Calculated properties

Crystal; Case; Theory; Distance between the Cu-Cu neighbours that the load stretches most (at 0% strain) [Å]; Largest void radius r_void to the nearest atomic center at ε = 0% [angstrom]
Ge in place of Cu at a Σ5 symmetric tilt grain boundary in FCC Cu (boundary plane (210), tilt axis [001]); 30-site bicrystal (narrowest width 3.6 Å, GBs 12 Å apart) with one Ge per 0.14 nm² of GB, stretched normal to the GB plane at 0 K with the lateral cell vectors frozen, strain defined with respect to the clean GB cell's length; r²SCAN; 2.90; 2.1